Computed values

Calculations on an O atom (bonded to 2 In and 1 Ga; 3.00 Å from the defect) at an O vacancy (charge 0; the missing O was bonded to 1 In and 1 Ga; nearest metals In at 1.6 Å, Ga at 1.6 Å, In at 3.2 Å, Zn at 3.6 Å and Ga at 3.8 Å) in low-density amorphous InGaZnO4 (4.75 g/cm³) with DFT-r2SCAN (remark: not checked against measurements; a learned potential made the glass; with the core hole its sign may differ) yield an O 1s XPS binding energy shift (initial-state approximation) referenced to the mean of all O sites in the defect-free film of -0.32 eV and a defect-induced initial-state shift in the O 1s binding energy of the same atom of 0.02 eV.